According to DFT-PBEsol, zirconium platinum silicide (ZrPtSi) (Pnma) (uniaxial strain ε = +1.2% along [100]) has a strain energy of 1.644 meV per atom and a σ (uniaxial, tension positive) of 2.731 GPa.